Within r²SCAN-D4//ωB97X-D3(BJ), the gas-phase dissociative electron attachment e⁻ + SnMeBr → SnBr⁻ + CH3 (remark: not checked against measurements) is found to have a reaction threshold energy from thermochemistry at 0 K of 0.64 eV.
Within HISS, interstitial H in amorphous In-Ga oxide (In:Ga = 2:1) (mean over sites) (remark: a learned potential made the glass; not checked against measurements) is found to have a (+1/-1) transition level below the conduction band minimum (only hydride configurations counted for charge -1) of -0.76 eV.
Within LAK + Boltzmann transport with a constant mean free path, BaIrIn4 (space group No. 51) (r2SCAN structure, axes b < c < a) (remark: the same calculation in r2SCAN missed its lab check) is found to have an apparent carrier density 1/(e·abs(⟨RH⟩)) at 295 K of 0.587 ×10²² cm⁻³ and a Hall mobility μH at 295 K per nanometer of mean free path of 3.76 cm²/(V s).
hexagonal rhenium diboride ((11-20) top surface, current in that plane and perpendicular to [1-100], single crystal with fully diffuse surfaces) was studied in r²SCAN + a Boltzmann size-effect model (remark: not checked against measurements; its bulk resistivity comes from a calculation that missed its lab check), where its thin-film resistivity at 295 K and 5 nm thickness equals 5.13 micro-ohm cm, its thin-film resistivity at 295 K and 10 nm thickness equals 4.01 micro-ohm cm and its thin-film resistivity at 295 K and 20 nm thickness equals 3.41 micro-ohm cm.
Within HSE06 (relaxed in HSE06), interstitial hydrogen in amorphous indium gallium oxide (In:Ga = 1:5) (remark: a learned potential made the glass; not checked against measurements; the RPA puts such levels lower in energy) is found to have a std. dev. over samples of the (+1/-1) CTL (lowest-energy site per charge state, hydride sites only at charge -1) of 0.19 eV and a sample-to-sample standard deviation of the ε(+1/-1) charge transition level, each charge state at its most stable site of 0.19 eV.
the post-reaction complex of the ligand exchange Al(CH3)2Cl + SiCl4 → Al(CH3)Cl2 + SiCl3CH3 in the gas phase (singlet) was studied in r²SCAN-D4//ωB97X-D3(BJ) (remark: not checked against measurements), where its enthalpy relative to the separated reactants at 298 K equals -124.2 kJ/mol.
The reaction MoO2Br2 → MoOBr2* + O* on clean C54-TiSi2(001) (1.57 nm² cell) was studied in r²SCAN+rVV10 (remark: other bonds change too; the slab has a lower form), where its net Bader charge of the reacting Mo atom at the TS equals 0.88 e and its net Bader charge of the reacting O atom at the TS equals -1.43 e.
Within scalar-relativistic r²SCAN, a pair of neutral Li and Ar atoms in vacuum (lowest electronic state found, spin-unrestricted) is found to have a N↑ − N↓ at 0.05 Å separation of 3, a N↑ − N↓ at 0.07 Å separation of 3, a N↑ − N↓ at 0.1 Å separation of 3, a N↑ − N↓ at 0.125 Å separation of 3, a N↑ − N↓ at 0.15 Å separation of 1 and a N↑ − N↓ at 0.2 Å separation of 1.
Within a mean-field microkinetic model on RPBE//rev-vdW-DF2 (worse than guessing on published processes), thermal ALD of RuAl on Al-terminated RuAl(100) using Ru(CO)5 and then AlH(CH3)2 (doses: 10 Pa for 2 s then 100 Pa for 10 s, with 5 s purges) (remark: this model missed its lab check; growth from the precursor alone may be false; the model has no sink for the precursor's carbon, so any that stays limits growth; some by-products' volatility is assumed; the cycles deposit an excess of the co-reactant's metal, with solid C favoured; the co-reactant alone keeps depositing its own metal) is found to have a net GPC (Al, 400 °C) of 430 atoms/nm² and a net GPC (Ru, 400 °C) of 0.00 atoms/nm².
Within PBE0-D3(BJ), the gas-phase reaction VCl3(OH) → VCl3 + OH (remark: not checked against measurements) is found to have a BDE at 298 K of 340.0 kJ/mol and a ΔS_rxn at 298 K and 1 bar of 148 J/(mol K).
Within ωB97M-V//ωB97X-D3(BJ), the gas-phase reaction Al(CH3CH(CH3)O)(CH3)2 + Si(CH3)(OSiH3)3 → Al(CH3)3 + Si(OSiH3)3(OCH(CH3)2) (second reactant: a molecular model of a methyl; surface modeled: a low-k organosilicate) (remark: another of the model's groups binds in the highest saddle, which may lie too low) is found to have a quantum tunnelling correction factor at 100 °C from the Eckart model for the highest transition state of 1, a quantum tunnelling correction factor at 200 °C from the Eckart model for the highest transition state of 1, a quantum tunnelling correction factor at 300 °C from the Eckart model for the highest transition state of 1 and a quantum tunnelling correction factor at 400 °C from the Eckart model for the highest transition state of 1.
Within HSE06-D3//r²SCAN+rVV10, AlMe2Cl adsorbed on bare anatase TiO2(101) (coverage 0.86 per nm², intact) (remark: not checked against measurements; counts from the monomer, though the vapour can be largely dimers) is found to have an adsorption energy, defined as E(adsorbate/surface) − E(surface) − E(free adsorbate) of -2.24 eV.
the Al vacancy on Al/Ta-terminated D022 Al3Ta(112) (ideal cut) was studied in PBEsol + transition-state theory with r²SCAN vibrations (remark: the same calculation in r2SCAN missed its lab check on pure metals' adatoms; its lowest form is Ta vacancy plus Ta on Al's site), where its log10 D_defect (cm²/s) at 300 °C, ∥ [11-1] equals -19.4, its log10 of the mass-transfer surface diffusivity δs·Ds in cm^3/s along [11-1] at 100 °C, stoichiometric composition equals -52.1, its log10 of the mass-transfer surface diffusivity δs·Ds in cm^3/s along [11-1] at 300 °C, stoichiometric composition equals -37.0 and its log10 of the mass-transfer surface diffusivity δs·Ds in cm^3/s along [11-1] at 400 °C, stoichiometric composition equals -32.8.
an O vacancy near the interface of amorphous HfO2 on amorphous In3GaZn2O8 (6.4 Å into the amorphous In3GaZn2O8 from interface 1, total charge +1, reaction: H in the O vacancy → the vacancy + H on a nearby anion) was studied in DFT-r2SCAN (remark: one path at one site in one model; only H's modes are counted; not checked against measurements), where its zero-point energy correction to the forward activation energy, with hydrogen equals -0.059 eV, its zero-point energy correction to the forward activation energy, with deuterium equals -0.042 eV, its zero-point shift of the backward barrier, protium equals -0.156 eV, its ZPE correction to the reverse activation energy (D) equals -0.110 eV, its ΔZPE of reaction for H equals 0.097 eV and its difference in zero-point energy between products and reactants, with deuterium equals 0.068 eV.
Within DFT-HSE06, an O dangling bond (backed by one Si) near the interface of SiO2 on Si0.75Ge0.25(001) strained to Si (5.4 Å into the amorphous SiO2 from interface 1) (remark: one site in one model; one charge is only metastable; a charge may be bound only by the small cell; has a partly filled orbital; this method missed its lab check) is found to have an energy of the 0/-1 transition level relative to the valence-band edge of Si0.75Ge0.25 of -0.41 eV, a CTL (0/-1) depth below the Si0.75Ge0.25 CBM of 1.32 eV, a defect level (0/-1) above EV of a-SiO2 of 3.65 eV and an EC − Et (0/-1, a-SiO2) of 3.82 eV.
Bi single atom on suspended monolayer h-BN with a single V_B defect was studied in RPBE on r²SCAN+rVV10 geometries (remark: not checked against measurements; the saddle is unconfirmed; assumes that the spin changes freely), where its ΔE‡ for passage through the sheet, relative to the landing site equals 6.50 eV.